Relaxed structures from a DFT study of the reaction O-AlMe(OiPr)* + H2O → O-Al(OH)(OiPr)* + CH4 (co-reactant's ligand exchange; following O-H* + AlMe2(OiPr) → O-AlMe(OiPr)* + CH4; the grafted Al is bonded to two O and one OH of the surface) on hydroxylated monoclinic HfO2(001), with 7.6 bridging OH per nm²

They can include metastable forms, forms that only their symmetry keeps from distorting, and reference structures, such as a clean host or a free molecule. Many lattices were held, and may come from another functional. Learned potentials proposed many of the starting structures, and made any amorphous part.

A slab (1 Al, 4 C, 27 H, 32 Hf and 74 O atoms), relaxed in r2SCAN+rVV10 with the first 36 atoms held:
138
Lattice="10.179 0 0 0 10.3684 0 0 0 27.5" pbc="T T F"
H 3.292 1.962 6
H 8.381 1.962 6.001
H 3.289 7.146 6
H 8.379 7.145 6
O 3.831 1.323 6.473
O 8.92 1.323 6.473
O 3.829 6.508 6.472
O 8.919 6.507 6.472
H 0.565 0.193 6.641
H 5.654 0.192 6.641
H 0.564 5.377 6.64
H 5.653 5.374 6.643
O 4.339 3.886 6.775
O 9.429 3.885 6.775
O 4.34 9.069 6.774
O 9.429 9.069 6.774
O 1.188 0.791 7.1
O 6.277 0.791 7.099
O 1.187 5.975 7.099
O 6.276 5.973 7.1
Hf 2.993 4.966 7.691
Hf 8.083 4.966 7.691
Hf 2.994 10.15 7.691
Hf 8.083 10.15 7.691
Hf 5.069 2.405 7.925
Hf 10.159 2.406 7.924
Hf 5.069 7.59 7.924
Hf 10.158 7.59 7.924
O 1.733 3.438 8.218
O 6.823 3.437 8.218
O 1.733 8.621 8.218
O 6.823 8.621 8.218
O 3.591 1.225 9.029
O 8.681 1.225 9.029
O 3.591 6.409 9.028
O 8.681 6.409 9.028
O 4.031 3.885 9.307
O 9.125 3.888 9.306
O 4.031 9.069 9.308
O 9.127 9.073 9.306
O 0.811 1.648 9.839
O 5.903 1.645 9.821
O 0.812 6.833 9.833
O 5.903 6.829 9.825
Hf 2.462 2.777 10.201
Hf 7.553 2.768 10.188
Hf 2.458 7.965 10.202
Hf 7.556 7.952 10.19
Hf 4.692 0.22 10.645
Hf 4.694 5.403 10.646
Hf 9.797 0.211 10.659
Hf 9.793 5.399 10.652
O 1.301 4.262 10.948
O 6.386 4.261 10.925
O 6.39 9.452 10.917
O 1.302 9.449 10.957
O 3.121 1.328 11.604
O 8.223 1.33 11.595
O 3.121 6.517 11.602
O 8.221 6.508 11.592
O 3.618 3.842 11.872
O 8.708 3.841 11.858
O 3.618 9.035 11.872
O 8.706 9.015 11.859
O 5.457 0.91 12.492
O 0.361 6.075 12.534
O 5.446 6.087 12.501
O 0.351 0.888 12.554
Hf 2.071 4.95 12.829
Hf 7.129 4.946 12.792
Hf 7.135 10.131 12.778
Hf 2.075 10.141 12.854
Hf 9.377 2.413 13.247
Hf 4.257 2.374 13.265
Hf 4.256 7.576 13.257
Hf 9.374 7.567 13.256
O 0.869 3.496 13.609
O 5.954 3.481 13.593
O 0.857 8.683 13.616
O 5.954 8.675 13.567
O 2.696 1.302 14.187
O 7.802 1.267 14.163
O 7.792 6.444 14.154
O 2.689 6.477 14.18
O 8.249 3.945 14.416
O 8.263 9.123 14.409
O 3.185 3.965 14.457
O 3.186 9.14 14.466
O 5.032 1.672 15.159
O 5.013 6.867 15.15
O 10.03 1.797 15.263
O 10.025 6.961 15.266
Hf 6.747 2.718 15.443
Hf 1.663 2.769 15.528
Hf 1.656 7.946 15.521
Hf 6.71 7.948 15.454
Hf 8.882 0.192 15.708
Hf 8.78 5.409 15.782
Hf 3.731 5.435 15.858
Hf 3.79 0.21 15.951
O 5.533 4.237 16.239
O 0.423 4.411 16.307
O 5.592 9.422 16.306
O 0.469 9.618 16.287
H 1.059 5.098 16.642
H 1.115 10.311 16.618
O 2.221 1.223 16.675
O 2.224 6.402 16.681
O 7.397 6.487 16.738
O 7.429 1.179 16.758
H 6.129 4.717 16.835
O 2.908 3.81 17.006
O 7.947 3.794 16.952
O 2.876 8.937 17.007
O 7.975 9.077 16.977
H 3.559 3.17 17.315
H 8.531 3.194 17.425
H 3.44 8.284 17.439
H 8.443 8.463 17.551
H 5.799 6.416 17.684
Al 6.409 10.318 17.661
O 4.772 0.821 17.819
O 4.814 6.355 17.789
H 3.235 1.907 18.603
H 4.619 6.007 18.666
H 5.354 3.19 18.858
C 4.137 1.407 18.971
H 2.969 10.031 19.409
C 6.958 9.761 19.474
C 5.06 2.438 19.599
H 6.725 8.695 19.617
H 8.049 9.839 19.572
C 3.652 0.335 19.933
H 5.972 1.979 19.988
H 4.477 10.12 20.345
H 6.531 10.284 20.331
H 4.553 2.945 20.425
H 3.109 0.799 20.762

A slab (1 Al, 4 C, 27 H, 32 Hf and 74 O atoms), relaxed in r2SCAN+rVV10 with the first 36 atoms held:
138
Lattice="10.179 0 0 0 10.3684 0 0 0 27.5" pbc="T T F"
H 3.292 1.962 6
H 8.381 1.962 6.001
H 3.289 7.146 6
H 8.379 7.145 6
O 3.831 1.323 6.473
O 8.92 1.323 6.473
O 3.829 6.508 6.472
O 8.919 6.507 6.472
H 0.565 0.193 6.641
H 5.654 0.192 6.641
H 0.564 5.377 6.64
H 5.653 5.374 6.643
O 4.339 3.886 6.775
O 9.429 3.885 6.775
O 4.34 9.069 6.774
O 9.429 9.069 6.774
O 1.188 0.791 7.1
O 6.277 0.791 7.099
O 1.187 5.975 7.099
O 6.276 5.973 7.1
Hf 2.993 4.966 7.691
Hf 8.083 4.966 7.691
Hf 2.994 10.15 7.691
Hf 8.083 10.15 7.691
Hf 5.069 2.405 7.925
Hf 10.159 2.406 7.924
Hf 5.069 7.59 7.924
Hf 10.158 7.59 7.924
O 1.733 3.438 8.218
O 6.823 3.437 8.218
O 1.733 8.621 8.218
O 6.823 8.621 8.218
O 3.591 1.225 9.029
O 8.681 1.225 9.029
O 3.591 6.409 9.028
O 8.681 6.409 9.028
O 4.03 3.885 9.307
O 9.128 3.887 9.302
O 4.032 9.073 9.306
O 9.129 9.074 9.302
O 0.81 1.65 9.839
O 5.891 1.663 9.84
O 0.812 6.833 9.834
O 5.894 6.844 9.836
Hf 2.464 2.773 10.201
Hf 7.556 2.769 10.191
Hf 2.462 7.962 10.199
Hf 7.554 7.96 10.188
Hf 4.694 5.399 10.645
Hf 9.797 5.393 10.648
Hf 4.692 0.219 10.652
Hf 9.792 0.213 10.657
O 1.308 4.263 10.943
O 6.401 4.278 10.907
O 1.303 9.454 10.942
O 6.406 9.484 10.897
O 3.119 1.331 11.614
O 8.218 1.328 11.602
O 3.123 6.514 11.599
O 8.223 6.505 11.585
O 8.708 9.016 11.848
O 3.622 3.833 11.875
O 8.715 3.829 11.856
O 3.621 9.03 11.86
O 5.43 0.878 12.54
O 0.359 6.061 12.532
O 5.433 6.054 12.511
O 0.346 0.884 12.554
Hf 2.07 4.946 12.828
Hf 7.141 4.952 12.777
Hf 2.068 10.135 12.831
Hf 7.14 10.135 12.782
Hf 9.375 7.567 13.235
Hf 4.256 2.387 13.281
Hf 9.375 2.399 13.268
Hf 4.277 7.574 13.25
O 6.017 8.607 13.491
O 0.87 3.488 13.612
O 5.974 3.454 13.553
O 0.861 8.67 13.586
O 7.797 6.454 14.143
O 2.691 1.289 14.208
O 7.795 1.256 14.186
O 2.693 6.476 14.173
O 8.258 3.966 14.403
O 3.162 9.147 14.432
O 8.304 9.115 14.407
O 3.18 3.966 14.458
O 5.003 6.908 15.155
O 10.027 6.972 15.25
O 4.992 1.765 15.26
O 10.025 1.806 15.292
Hf 6.749 2.793 15.439
Hf 6.755 7.951 15.443
Hf 1.649 2.789 15.55
Hf 1.652 7.938 15.501
Hf 8.871 0.15 15.747
Hf 8.799 5.423 15.774
Hf 3.734 5.454 15.845
Hf 3.714 0.222 15.874
O 5.485 9.486 16.005
O 5.59 4.367 16.181
O 0.443 4.431 16.311
O 0.483 9.624 16.264
H 6.219 5.027 16.555
H 1.079 5.124 16.641
O 2.258 1.288 16.739
O 2.214 6.413 16.674
O 7.349 6.44 16.693
H 1.105 10.291 16.664
O 7.438 1.316 16.756
O 7.992 3.832 16.948
O 2.931 3.845 17.018
O 2.863 8.963 16.978
O 7.768 9.207 16.98
Al 6.419 10.329 17.223
H 8.609 3.197 17.322
H 3.504 3.152 17.361
H 3.439 8.327 17.418
O 4.735 6.392 17.81
H 5.719 6.41 17.77
O 4.939 0.509 17.986
H 5.471 3.11 18.427
H 4.481 5.991 18.649
H 3.505 1.606 18.901
H 7.477 7.372 19.049
C 4.529 1.273 19.122
C 5.433 2.478 19.32
H 6.459 2.16 19.54
H 6.009 8.076 19.777
C 6.939 7.541 19.982
H 5.082 3.085 20.161
H 3.866 9.87 20.152
C 4.495 0.374 20.343
H 6.708 6.588 20.462
H 5.506 0.031 20.592
H 7.553 8.138 20.657
H 4.096 0.908 21.209

A slab (1 Al, 4 C, 27 H, 32 Hf and 74 O atoms), relaxed in r2SCAN+rVV10 with the first 36 atoms held:
138
Lattice="10.179 0 0 0 10.3684 0 0 0 27.5" pbc="T T F"
H 3.292 1.962 6
H 8.381 1.962 6.001
H 3.289 7.146 6
H 8.379 7.145 6
O 3.831 1.323 6.473
O 8.92 1.323 6.473
O 3.829 6.508 6.472
O 8.919 6.507 6.472
H 0.565 0.193 6.641
H 5.654 0.192 6.641
H 0.564 5.377 6.64
H 5.653 5.374 6.643
O 4.339 3.886 6.775
O 9.429 3.885 6.775
O 4.34 9.069 6.774
O 9.429 9.069 6.774
O 1.188 0.791 7.1
O 6.277 0.791 7.099
O 1.187 5.975 7.099
O 6.276 5.973 7.1
Hf 2.993 4.966 7.691
Hf 8.083 4.966 7.691
Hf 2.994 10.15 7.691
Hf 8.083 10.15 7.691
Hf 5.069 2.405 7.925
Hf 10.159 2.406 7.924
Hf 5.069 7.59 7.924
Hf 10.158 7.59 7.924
O 1.733 3.438 8.218
O 6.823 3.437 8.218
O 1.733 8.621 8.218
O 6.823 8.621 8.218
O 3.591 1.225 9.029
O 8.681 1.225 9.029
O 3.591 6.409 9.028
O 8.681 6.409 9.028
O 4.03 3.885 9.307
O 9.128 3.887 9.302
O 4.032 9.073 9.306
O 9.128 9.074 9.302
O 0.81 1.65 9.839
O 5.892 1.662 9.838
O 0.812 6.833 9.834
O 5.895 6.843 9.834
Hf 2.464 2.773 10.201
Hf 7.556 2.77 10.191
Hf 2.462 7.963 10.199
Hf 7.554 7.96 10.188
Hf 4.694 5.4 10.645
Hf 9.797 5.393 10.648
Hf 4.692 0.219 10.652
Hf 9.792 0.213 10.656
O 1.308 4.263 10.943
O 6.401 4.278 10.908
O 1.303 9.454 10.943
O 6.405 9.483 10.897
O 3.118 1.331 11.613
O 8.218 1.328 11.601
O 3.123 6.514 11.6
O 8.223 6.505 11.585
O 8.708 9.016 11.847
O 3.622 3.834 11.874
O 8.714 3.83 11.856
O 3.621 9.031 11.861
O 5.432 0.882 12.537
O 0.359 6.062 12.531
O 5.435 6.058 12.508
O 0.346 0.885 12.554
Hf 2.071 4.947 12.828
Hf 7.141 4.953 12.778
Hf 2.068 10.136 12.832
Hf 7.141 10.136 12.78
Hf 9.375 7.568 13.234
Hf 4.255 2.386 13.281
Hf 9.375 2.401 13.268
Hf 4.277 7.575 13.251
O 6.014 8.612 13.496
O 0.869 3.489 13.613
O 5.972 3.458 13.557
O 0.862 8.669 13.585
O 7.797 6.455 14.145
O 2.69 1.29 14.207
O 7.794 1.257 14.186
O 2.693 6.478 14.173
O 8.257 3.967 14.404
O 3.162 9.147 14.434
O 8.305 9.116 14.404
O 3.179 3.967 14.458
O 5.007 6.904 15.153
O 4.992 1.76 15.256
O 10.022 1.81 15.293
O 10.027 6.972 15.25
Hf 6.749 2.791 15.439
Hf 6.756 7.954 15.443
Hf 1.65 7.939 15.501
Hf 1.648 2.79 15.55
Hf 8.869 0.151 15.745
Hf 8.798 5.424 15.776
Hf 3.734 5.456 15.844
Hf 3.714 0.22 15.878
O 5.478 9.474 16.019
O 5.583 4.356 16.192
O 0.444 4.433 16.314
O 0.483 9.628 16.261
H 6.213 5.007 16.574
H 1.08 5.126 16.643
O 2.25 1.284 16.735
O 2.216 6.414 16.674
O 7.35 6.443 16.698
H 1.104 10.299 16.654
O 7.434 1.317 16.757
O 7.99 3.833 16.949
O 2.935 3.845 17.017
O 2.857 8.963 16.983
O 7.768 9.212 16.971
Al 6.414 10.329 17.228
H 3.541 3.166 17.332
H 8.605 3.2 17.329
H 3.437 8.325 17.416
H 5.737 6.418 17.747
O 4.753 6.395 17.81
O 4.925 0.522 17.972
H 5.694 3.04 18.542
H 4.52 5.977 18.648
H 3.536 1.765 18.768
C 4.486 1.312 19.082
H 7.452 7.466 19.123
C 5.499 2.396 19.405
H 5.946 8.346 19.492
H 6.454 1.952 19.714
C 6.922 8.046 19.879
H 3.508 9.984 19.97
H 7.51 8.934 20.117
H 5.139 3.018 20.23
C 4.199 0.408 20.266
H 5.123 10.321 20.638
H 6.776 7.461 20.788
H 3.746 0.977 21.082

A slab (1 Al, 4 C, 27 H, 32 Hf and 74 O atoms), relaxed in r2SCAN+rVV10 with the first 36 atoms held:
138
Lattice="10.179 0 0 0 10.3684 0 0 0 27.5" pbc="T T F"
H 3.292 1.962 6
H 8.381 1.962 6.001
H 3.289 7.146 6
H 8.379 7.145 6
O 3.831 1.323 6.473
O 8.92 1.323 6.473
O 3.829 6.508 6.472
O 8.919 6.507 6.472
H 0.565 0.193 6.641
H 5.654 0.192 6.641
H 0.564 5.377 6.64
H 5.653 5.374 6.643
O 4.339 3.886 6.775
O 9.429 3.885 6.775
O 4.34 9.069 6.774
O 9.429 9.069 6.774
O 1.188 0.791 7.1
O 6.277 0.791 7.099
O 1.187 5.975 7.099
O 6.276 5.973 7.1
Hf 2.993 4.966 7.691
Hf 8.083 4.966 7.691
Hf 2.994 10.15 7.691
Hf 8.083 10.15 7.691
Hf 5.069 2.405 7.925
Hf 10.159 2.406 7.924
Hf 5.069 7.59 7.924
Hf 10.158 7.59 7.924
O 1.733 3.438 8.218
O 6.823 3.437 8.218
O 1.733 8.621 8.218
O 6.823 8.621 8.218
O 3.591 1.225 9.029
O 8.681 1.225 9.029
O 3.591 6.409 9.028
O 8.681 6.409 9.028
O 4.034 3.886 9.301
O 9.122 3.886 9.303
O 4.032 9.072 9.309
O 9.127 9.075 9.304
O 5.898 1.648 9.829
O 0.809 1.65 9.84
O 0.809 6.836 9.832
O 5.903 6.831 9.824
Hf 2.468 2.771 10.196
Hf 7.552 2.768 10.193
Hf 2.46 7.963 10.202
Hf 7.554 7.958 10.189
Hf 4.694 5.403 10.646
Hf 9.787 5.396 10.643
Hf 4.693 0.218 10.653
Hf 9.796 0.214 10.662
O 1.3 4.261 10.926
O 6.386 4.26 10.93
O 1.309 9.46 10.945
O 6.393 9.46 10.922
O 3.121 1.326 11.609
O 8.217 1.329 11.607
O 3.124 6.514 11.593
O 8.219 6.508 11.584
O 8.71 9.016 11.849
O 3.619 3.832 11.856
O 8.703 3.834 11.861
O 3.625 9.032 11.877
O 5.451 0.904 12.522
O 0.355 6.064 12.516
O 5.446 6.089 12.502
O 0.34 0.88 12.567
Hf 2.055 4.942 12.796
Hf 7.139 4.959 12.791
Hf 2.07 10.137 12.844
Hf 7.143 10.133 12.792
Hf 9.386 7.573 13.239
Hf 4.261 2.38 13.273
Hf 9.354 2.4 13.273
Hf 4.284 7.586 13.268
O 0.843 3.496 13.602
O 5.928 3.522 13.621
O 0.891 8.651 13.579
O 5.988 8.657 13.564
O 7.817 6.459 14.143
O 2.696 1.288 14.199
O 7.762 1.27 14.202
O 2.698 6.462 14.152
O 3.151 3.943 14.404
O 8.236 3.958 14.414
O 8.31 9.119 14.395
O 3.183 9.14 14.469
O 4.985 1.768 15.24
O 5.024 6.874 15.187
O 10.085 6.946 15.244
O 9.999 1.826 15.295
Hf 1.637 2.763 15.521
Hf 6.728 2.809 15.491
Hf 1.679 7.946 15.507
Hf 6.769 7.952 15.487
Hf 8.838 0.164 15.748
Hf 3.74 5.393 15.743
Hf 8.825 5.42 15.771
Hf 3.739 0.231 15.925
O 5.461 9.407 16.194
O 0.473 9.626 16.199
O 0.477 4.423 16.331
O 5.573 4.411 16.336
H 1.089 10.304 16.592
O 2.215 1.262 16.713
H 1.11 5.06 16.732
H 6.204 5.081 16.697
O 2.406 6.462 16.696
O 7.443 6.464 16.698
O 7.377 1.295 16.783
O 7.822 9.198 16.938
O 2.941 3.816 16.953
O 8.02 3.823 16.956
O 2.798 9.006 17.04
H 3.571 3.178 17.304
H 8.64 3.187 17.325
H 3.368 8.321 17.403
Al 6.406 10.3 17.397
O 4.824 0.692 17.882
H 0.452 1.474 18.538
H 3.4 1.899 18.688
H 5.606 3.117 18.708
H 7.345 8.795 18.852
H 9.763 10.322 18.856
C 4.319 1.395 19.017
H 8.914 1.512 19.06
O 6.739 9.509 19.14
C 9.871 0.997 19.16
C 5.331 2.418 19.504
H 6.007 9.156 19.661
H 3.284 9.992 19.678
H 6.246 1.922 19.847
C 3.898 0.419 20.108
H 0.012 1.032 20.202
H 4.924 2.992 20.341
H 4.766 10.358 20.627
H 3.308 0.934 20.871

A slab (1 Al, 4 C, 27 H, 32 Hf and 74 O atoms), relaxed in r2SCAN+rVV10 with the first 36 atoms held:
138
Lattice="10.179 0 0 0 10.3684 0 0 0 27.5" pbc="T T F"
H 3.292 1.962 6
H 8.381 1.962 6.001
H 3.289 7.146 6
H 8.379 7.145 6
O 3.831 1.323 6.473
O 8.92 1.323 6.473
O 3.829 6.508 6.472
O 8.919 6.507 6.472
H 0.565 0.193 6.641
H 5.654 0.192 6.641
H 0.564 5.377 6.64
H 5.653 5.374 6.643
O 4.339 3.886 6.775
O 9.429 3.885 6.775
O 4.34 9.069 6.774
O 9.429 9.069 6.774
O 1.188 0.791 7.1
O 6.277 0.791 7.099
O 1.187 5.975 7.099
O 6.276 5.973 7.1
Hf 2.993 4.966 7.691
Hf 8.083 4.966 7.691
Hf 2.994 10.15 7.691
Hf 8.083 10.15 7.691
Hf 5.069 2.405 7.925
Hf 10.159 2.406 7.924
Hf 5.069 7.59 7.924
Hf 10.158 7.59 7.924
O 1.733 3.438 8.218
O 6.823 3.437 8.218
O 1.733 8.621 8.218
O 6.823 8.621 8.218
O 3.591 1.225 9.029
O 8.681 1.225 9.029
O 3.591 6.409 9.028
O 8.681 6.409 9.028
O 4.034 3.886 9.301
O 9.122 3.885 9.302
O 4.031 9.072 9.309
O 9.127 9.075 9.304
O 5.899 1.647 9.829
O 0.809 1.651 9.84
O 0.809 6.836 9.832
O 5.902 6.832 9.824
Hf 2.467 2.771 10.195
Hf 7.552 2.769 10.193
Hf 2.459 7.963 10.202
Hf 7.553 7.958 10.189
Hf 4.693 5.404 10.645
Hf 9.787 5.396 10.642
Hf 4.692 0.218 10.652
Hf 9.795 0.214 10.661
O 1.301 4.262 10.925
O 6.384 4.259 10.929
O 1.309 9.46 10.944
O 6.39 9.458 10.923
O 3.121 1.326 11.608
O 8.217 1.329 11.604
O 3.124 6.514 11.592
O 8.219 6.509 11.581
O 8.709 9.017 11.849
O 3.619 3.833 11.856
O 8.703 3.835 11.857
O 3.625 9.032 11.876
O 5.451 0.905 12.52
O 0.355 6.064 12.516
O 5.446 6.091 12.501
O 0.34 0.879 12.566
Hf 2.055 4.943 12.796
Hf 7.139 4.961 12.788
Hf 2.071 10.137 12.843
Hf 7.14 10.131 12.792
Hf 9.386 7.574 13.238
Hf 4.26 2.381 13.271
Hf 9.353 2.4 13.269
Hf 4.284 7.586 13.268
O 0.842 3.496 13.599
O 5.925 3.526 13.62
O 0.891 8.653 13.579
O 5.986 8.659 13.569
O 7.818 6.46 14.137
O 2.696 1.289 14.198
O 7.762 1.268 14.196
O 2.698 6.464 14.151
O 3.151 3.945 14.403
O 8.236 3.957 14.407
O 8.305 9.115 14.397
O 3.184 9.141 14.469
O 4.987 1.768 15.237
O 5.023 6.873 15.188
O 10.084 6.95 15.242
O 9.997 1.825 15.293
Hf 1.636 2.763 15.519
Hf 6.727 2.813 15.486
Hf 1.681 7.945 15.507
Hf 6.767 7.949 15.496
Hf 8.836 0.163 15.74
Hf 3.739 5.393 15.746
Hf 8.827 5.421 15.762
Hf 3.741 0.231 15.927
O 5.465 9.412 16.202
O 0.47 9.629 16.2
O 0.478 4.422 16.327
O 5.573 4.407 16.338
H 1.091 10.314 16.578
O 2.211 1.261 16.711
H 1.11 5.063 16.726
H 6.204 5.08 16.696
O 2.395 6.456 16.693
O 7.442 6.453 16.687
O 7.384 1.3 16.777
O 7.82 9.199 16.947
O 2.943 3.812 16.952
O 8.026 3.823 16.95
O 2.796 9.007 17.037
H 3.577 3.176 17.296
H 8.672 3.188 17.276
H 3.365 8.343 17.437
Al 6.406 10.314 17.401
O 4.825 0.708 17.874
H 0.679 1.407 18.732
H 3.401 1.908 18.691
H 5.62 3.1 18.733
H 9.075 1.406 18.826
H 7.749 9.28 18.904
H 9.999 10.236 18.852
C 4.311 1.389 19.019
C 9.989 0.913 19.169
O 6.934 9.747 19.187
C 5.31 2.416 19.528
H 3.175 10.044 19.644
H 6.217 1.939 19.923
H 7.13 10.351 19.913
C 3.881 0.388 20.079
H 10.046 0.969 20.258
H 4.874 3.005 20.34
H 4.734 10.198 20.478
H 3.391 0.902 20.911

A slab (1 Al, 4 C, 27 H, 32 Hf and 74 O atoms), relaxed in r2SCAN+rVV10 with the first 36 atoms held:
138
Lattice="10.179 0 0 0 10.3684 0 0 0 27.5" pbc="T T F"
H 3.292 1.962 6
H 8.381 1.962 6.001
H 3.289 7.146 6
H 8.379 7.145 6
O 3.831 1.323 6.473
O 8.92 1.323 6.473
O 3.829 6.508 6.472
O 8.919 6.507 6.472
H 0.565 0.193 6.641
H 5.654 0.192 6.641
H 0.564 5.377 6.64
H 5.653 5.374 6.643
O 4.339 3.886 6.775
O 9.429 3.885 6.775
O 4.34 9.069 6.774
O 9.429 9.069 6.774
O 1.188 0.791 7.1
O 6.277 0.791 7.099
O 1.187 5.975 7.099
O 6.276 5.973 7.1
Hf 2.993 4.966 7.691
Hf 8.083 4.966 7.691
Hf 2.994 10.15 7.691
Hf 8.083 10.15 7.691
Hf 5.069 2.405 7.925
Hf 10.159 2.406 7.924
Hf 5.069 7.59 7.924
Hf 10.158 7.59 7.924
O 1.733 3.438 8.218
O 6.823 3.437 8.218
O 1.733 8.621 8.218
O 6.823 8.621 8.218
O 3.591 1.225 9.029
O 8.681 1.225 9.029
O 3.591 6.409 9.028
O 8.681 6.409 9.028
O 4.034 3.885 9.303
O 9.122 3.887 9.304
O 4.032 9.071 9.311
O 9.125 9.073 9.312
O 0.811 1.647 9.839
O 5.903 1.642 9.825
O 0.811 6.834 9.829
O 5.904 6.828 9.825
Hf 2.466 2.772 10.196
Hf 7.552 2.768 10.191
Hf 2.458 7.964 10.201
Hf 7.553 7.956 10.195
Hf 4.696 0.217 10.65
Hf 4.693 5.403 10.646
Hf 9.785 5.402 10.644
Hf 9.797 0.213 10.664
O 1.295 4.261 10.931
O 6.38 4.254 10.935
O 6.393 9.451 10.933
O 1.305 9.451 10.956
O 3.128 1.324 11.601
O 8.219 1.329 11.603
O 3.122 6.516 11.594
O 8.218 6.511 11.587
O 3.615 3.835 11.856
O 8.703 3.841 11.855
O 3.624 9.033 11.88
O 8.709 9.021 11.876
O 5.461 0.907 12.511
O 0.358 6.08 12.517
O 5.443 6.088 12.508
O 0.35 0.888 12.556
Hf 2.052 4.942 12.799
Hf 7.135 4.957 12.795
Hf 7.138 10.126 12.805
Hf 2.076 10.14 12.853
Hf 4.264 2.376 13.263
Hf 9.357 2.407 13.25
Hf 4.268 7.583 13.263
Hf 9.387 7.574 13.262
O 0.841 3.502 13.602
O 5.927 3.525 13.63
O 0.881 8.676 13.613
O 5.971 8.658 13.582
O 7.817 6.45 14.145
O 2.705 1.294 14.18
O 7.778 1.279 14.184
O 2.696 6.461 14.157
O 3.155 3.941 14.403
O 8.238 3.946 14.41
O 3.2 9.134 14.48
O 8.276 9.123 14.45
O 5.001 1.742 15.203
O 5.017 6.86 15.193
O 10.092 6.934 15.247
O 10.022 1.796 15.262
Hf 1.66 2.742 15.512
Hf 6.728 2.778 15.487
Hf 1.689 7.946 15.524
Hf 6.726 7.923 15.496
Hf 8.861 0.214 15.737
Hf 3.731 5.377 15.755
Hf 8.835 5.401 15.769
Hf 3.795 0.218 15.959
O 0.479 4.404 16.319
O 5.559 4.378 16.336
O 5.579 9.423 16.291
O 0.454 9.604 16.258
H 1.098 10.286 16.605
O 2.216 1.218 16.672
H 1.11 5.043 16.721
O 2.388 6.44 16.698
O 7.497 6.492 16.705
O 7.384 1.214 16.755
H 6.184 4.995 16.774
O 2.938 3.787 16.942
O 8.001 3.794 16.933
O 2.836 8.983 17.031
O 7.927 9.132 17.04
H 3.561 3.177 17.35
H 8.521 3.205 17.487
H 3.349 8.328 17.512
Al 6.407 10.315 17.637
H 8.329 8.596 17.732
O 4.766 0.789 17.838
H 0.418 0.903 18.622
H 3.267 1.924 18.634
H 0.06 2.638 18.703
H 5.438 3.146 18.865
C 4.163 1.401 18.991
H 8.933 1.433 19.025
C 9.995 1.661 19.126
O 6.893 9.88 19.242
H 2.958 10.053 19.457
C 5.12 2.407 19.607
C 3.658 0.35 19.966
H 6.019 1.919 19.997
H 6.383 10.121 20.013
H 0.069 1.663 20.186
H 4.634 2.938 20.43
H 4.468 10.112 20.382
H 3.134 0.832 20.796

A slab (1 Al, 4 C, 27 H, 32 Hf and 74 O atoms), relaxed in r2SCAN+rVV10 with the first 36 atoms held:
138
Lattice="10.179 0 0 0 10.3684 0 0 0 27.5" pbc="T T F"
H 3.292 1.962 6
H 8.381 1.962 6.001
H 3.289 7.146 6
H 8.379 7.145 6
O 3.831 1.323 6.473
O 8.92 1.323 6.473
O 3.829 6.508 6.472
O 8.919 6.507 6.472
H 0.565 0.193 6.641
H 5.654 0.192 6.641
H 0.564 5.377 6.64
H 5.653 5.374 6.643
O 4.339 3.886 6.775
O 9.429 3.885 6.775
O 4.34 9.069 6.774
O 9.429 9.069 6.774
O 1.188 0.791 7.1
O 6.277 0.791 7.099
O 1.187 5.975 7.099
O 6.276 5.973 7.1
Hf 2.993 4.966 7.691
Hf 8.083 4.966 7.691
Hf 2.994 10.15 7.691
Hf 8.083 10.15 7.691
Hf 5.069 2.405 7.925
Hf 10.159 2.406 7.924
Hf 5.069 7.59 7.924
Hf 10.158 7.59 7.924
O 1.733 3.438 8.218
O 6.823 3.437 8.218
O 1.733 8.621 8.218
O 6.823 8.621 8.218
O 3.591 1.225 9.029
O 8.681 1.225 9.029
O 3.591 6.409 9.028
O 8.681 6.409 9.028
O 4.037 3.885 9.298
O 9.12 3.886 9.304
O 4.035 9.071 9.31
O 9.122 9.072 9.314
O 5.905 1.639 9.827
O 0.808 1.652 9.838
O 0.808 6.84 9.83
O 5.905 6.828 9.821
Hf 2.468 2.771 10.192
Hf 7.552 2.77 10.192
Hf 2.459 7.963 10.198
Hf 7.549 7.959 10.198
Hf 4.695 5.402 10.643
Hf 9.781 5.405 10.644
Hf 4.703 0.213 10.656
Hf 9.799 0.212 10.661
O 1.3 4.273 10.911
O 6.379 4.254 10.936
O 1.314 9.46 10.94
O 6.391 9.443 10.954
O 3.131 1.323 11.604
O 8.217 1.329 11.61
O 3.126 6.517 11.589
O 8.211 6.518 11.591
O 3.616 3.833 11.843
O 8.696 3.847 11.857
O 3.628 9.029 11.881
O 8.711 9.029 11.885
O 0.355 0.879 12.542
O 5.464 0.903 12.523
O 0.346 6.077 12.516
O 5.449 6.094 12.503
Hf 2.051 4.951 12.778
Hf 7.135 4.955 12.799
Hf 2.073 10.13 12.846
Hf 7.151 10.129 12.833
Hf 9.353 2.391 13.24
Hf 4.259 2.372 13.254
Hf 4.278 7.585 13.265
Hf 9.377 7.583 13.266
O 0.845 3.499 13.563
O 5.922 3.522 13.627
O 0.904 8.635 13.569
O 5.974 8.667 13.611
O 2.709 6.456 14.146
O 2.697 1.286 14.185
O 7.767 1.287 14.212
O 7.81 6.445 14.153
O 3.151 3.944 14.376
O 8.241 3.929 14.431
O 3.201 9.133 14.481
O 8.284 9.14 14.482
O 4.956 1.759 15.214
O 10.035 1.792 15.181
O 5.028 6.849 15.196
O 10.091 6.919 15.234
Hf 1.657 2.75 15.456
Hf 6.702 2.762 15.485
Hf 1.693 7.917 15.494
Hf 6.728 7.945 15.512
Hf 3.739 5.365 15.743
Hf 8.842 5.393 15.749
Hf 8.861 0.268 15.828
Hf 3.755 0.22 15.974
O 0.447 9.535 16.16
O 0.501 4.402 16.275
O 5.524 9.402 16.335
O 5.571 4.396 16.359
H 6.204 5.109 16.623
H 1.085 10.185 16.55
O 2.127 1.209 16.681
H 1.132 5.047 16.674
O 2.391 6.415 16.689
O 7.485 6.452 16.713
O 7.249 1.196 16.751
O 8.07 3.734 16.938
O 2.955 3.753 16.906
O 2.793 8.974 17.028
O 7.905 9.101 17.042
H 3.577 3.138 17.307
H 3.322 8.33 17.508
H 0.512 1.271 17.71
H 8.371 8.533 17.664
Al 6.323 10.314 17.695
O 9.716 1.157 17.806
H 9.327 2.05 17.8
H 7.673 3.929 17.793
O 4.668 0.807 17.853
H 3.143 1.921 18.622
H 5.257 3.196 18.865
C 4.038 1.414 18.999
C 6.857 9.781 19.519
H 2.849 10.058 19.466
C 4.965 2.451 19.614
H 7.944 9.898 19.623
H 6.654 8.709 19.66
C 3.545 0.36 19.975
H 5.87 1.99 20.016
H 4.457 2.976 20.427
H 4.364 10.139 20.389
H 6.407 10.292 20.372
H 3.014 0.841 20.802
